Relaxed structures from a DFT study of Si (P63/mmc); hexagonal-diamond structure, in tension along [0001]

They can include metastable forms, forms that only their symmetry keeps from distorting, and reference structures, such as a clean host or a free molecule. Many lattices were held, and may come from another functional.

The crystal (Si), relaxed in r2SCAN with its tensile strain held at 1% and its other strains free:
{"group": "P6_3/mmc", "cell": {"a": 3.824, "c": 6.4}, "sites": [["Si", "4f", "1/3", "2/3", 0.5637]]}

The crystal (Si), relaxed in r2SCAN with its tensile strain held at 2.5% and its other strains free:
{"group": "P6_3/mmc", "cell": {"a": 3.817, "c": 6.495}, "sites": [["Si", "4f", "1/3", "2/3", 0.5645]]}

The crystal (Si), relaxed in r2SCAN with its tensile strain held at 5% and its other strains free:
{"group": "P6_3/mmc", "cell": {"a": 3.806, "c": 6.654}, "sites": [["Si", "4f", "1/3", "2/3", 0.5655]]}

The crystal (Si), relaxed in r2SCAN with its tensile strain held at 7.5% and its other strains free:
{"group": "P6_3/mmc", "cell": {"a": 3.797, "c": 6.812}, "sites": [["Si", "4f", "1/3", "2/3", 0.566]]}

The crystal (Si), relaxed in r2SCAN with its tensile strain held at 10% and its other strains free:
{"group": "P6_3/mmc", "cell": {"a": 3.791, "c": 6.971}, "sites": [["Si", "4f", "1/3", "2/3", 0.5661]]}

The crystal (Si), relaxed in r2SCAN with its tensile strain held at 12.5% and its other strains free:
{"group": "P6_3/mmc", "cell": {"a": 3.787, "c": 7.129}, "sites": [["Si", "4f", "1/3", "2/3", 0.5657]]}

The crystal (Si), relaxed in r2SCAN with its tensile strain held at 15% and its other strains free:
{"group": "P6_3/mmc", "cell": {"a": 3.782, "c": 7.287}, "sites": [["Si", "4f", "1/3", "2/3", 0.5652]]}

The crystal (Si), relaxed in r2SCAN with its tensile strain held at 20% and its other strains free:
{"group": "P6_3/mmc", "cell": {"a": 3.772, "c": 7.604}, "sites": [["Si", "4f", "1/3", "2/3", 0.5621]]}

The crystal (Si), relaxed in r2SCAN with its tensile strain held at 22.5% and its other strains free:
{"group": "P6_3/mmc", "cell": {"a": 3.771, "c": 7.763}, "sites": [["Si", "4f", "1/3", "2/3", 0.5602]]}

The crystal (Si), relaxed in r2SCAN with its tensile strain held at 17.5% and its other strains free:
{"group": "P6_3/mmc", "cell": {"a": 3.777, "c": 7.446}, "sites": [["Si", "4f", "1/3", "2/3", 0.5637]]}

The crystal (Si), relaxed in PBEsol with its tensile strain held at 1% and its other strains free:
{"group": "P6_3/mmc", "cell": {"a": 3.82, "c": 6.391}, "sites": [["Si", "4f", "1/3", "2/3", 0.5637]]}

The crystal (Si), relaxed in PBEsol with its tensile strain held at 2.5% and its other strains free:
{"group": "P6_3/mmc", "cell": {"a": 3.812, "c": 6.486}, "sites": [["Si", "4f", "1/3", "2/3", 0.5647]]}

The crystal (Si), relaxed in PBEsol with its tensile strain held at 5% and its other strains free:
{"group": "P6_3/mmc", "cell": {"a": 3.799, "c": 6.644}, "sites": [["Si", "4f", "1/3", "2/3", 0.5658]]}

The crystal (Si), relaxed in PBEsol with its tensile strain held at 7.5% and its other strains free:
{"group": "P6_3/mmc", "cell": {"a": 3.789, "c": 6.802}, "sites": [["Si", "4f", "1/3", "2/3", 0.5666]]}

The crystal (Si), relaxed in PBEsol with its tensile strain held at 10% and its other strains free:
{"group": "P6_3/mmc", "cell": {"a": 3.78, "c": 6.96}, "sites": [["Si", "4f", "1/3", "2/3", 0.5669]]}

The crystal (Si), relaxed in PBEsol with its tensile strain held at 12.5% and its other strains free:
{"group": "P6_3/mmc", "cell": {"a": 3.773, "c": 7.118}, "sites": [["Si", "4f", "1/3", "2/3", 0.5668]]}

The crystal (Si), relaxed in PBEsol with its tensile strain held at 15% and its other strains free:
{"group": "P6_3/mmc", "cell": {"a": 3.766, "c": 7.276}, "sites": [["Si", "4f", "1/3", "2/3", 0.5663]]}

The crystal (Si), relaxed in PBEsol with its tensile strain held at 22.5% and its other strains free:
{"group": "P6_3/mmc", "cell": {"a": 3.752, "c": 7.751}, "sites": [["Si", "4f", "1/3", "2/3", 0.5623]]}

The crystal (Si), relaxed in PBEsol with its tensile strain held at 17.5% and its other strains free:
{"group": "P6_3/mmc", "cell": {"a": 3.759, "c": 7.435}, "sites": [["Si", "4f", "1/3", "2/3", 0.5654]]}

The crystal (Si), relaxed in PBEsol with its tensile strain held at 20% and its other strains free:
{"group": "P6_3/mmc", "cell": {"a": 3.754, "c": 7.593}, "sites": [["Si", "4f", "1/3", "2/3", 0.564]]}

The crystal (Si), relaxed in RPBE with its tensile strain held at 1% and its other strains free:
{"group": "P6_3/mmc", "cell": {"a": 3.867, "c": 6.459}, "sites": [["Si", "4f", "1/3", "2/3", 0.5635]]}

The crystal (Si), relaxed in RPBE with its tensile strain held at 2.5% and its other strains free:
{"group": "P6_3/mmc", "cell": {"a": 3.859, "c": 6.555}, "sites": [["Si", "4f", "1/3", "2/3", 0.5643]]}

The crystal (Si), relaxed in RPBE with its tensile strain held at 5% and its other strains free:
{"group": "P6_3/mmc", "cell": {"a": 3.849, "c": 6.715}, "sites": [["Si", "4f", "1/3", "2/3", 0.5653]]}

The crystal (Si), relaxed in RPBE with its tensile strain held at 7.5% and its other strains free:
{"group": "P6_3/mmc", "cell": {"a": 3.841, "c": 6.875}, "sites": [["Si", "4f", "1/3", "2/3", 0.5658]]}

The crystal (Si), relaxed in RPBE with its tensile strain held at 10% and its other strains free:
{"group": "P6_3/mmc", "cell": {"a": 3.835, "c": 7.035}, "sites": [["Si", "4f", "1/3", "2/3", 0.5659]]}

The crystal (Si), relaxed in RPBE with its tensile strain held at 12.5% and its other strains free:
{"group": "P6_3/mmc", "cell": {"a": 3.831, "c": 7.194}, "sites": [["Si", "4f", "1/3", "2/3", 0.5654]]}

The crystal (Si), relaxed in RPBE with its tensile strain held at 15% and its other strains free:
{"group": "P6_3/mmc", "cell": {"a": 3.827, "c": 7.354}, "sites": [["Si", "4f", "1/3", "2/3", 0.5646]]}

The crystal (Si), relaxed in RPBE with its tensile strain held at 20% and its other strains free:
{"group": "P6_3/mmc", "cell": {"a": 3.816, "c": 7.674}, "sites": [["Si", "4f", "1/3", "2/3", 0.562]]}

The crystal (Si), relaxed in RPBE with its tensile strain held at 22.5% and its other strains free:
{"group": "P6_3/mmc", "cell": {"a": 3.815, "c": 7.834}, "sites": [["Si", "4f", "1/3", "2/3", 0.5599]]}

The crystal (Si), relaxed in RPBE with its tensile strain held at 17.5% and its other strains free:
{"group": "P6_3/mmc", "cell": {"a": 3.822, "c": 7.514}, "sites": [["Si", "4f", "1/3", "2/3", 0.5635]]}
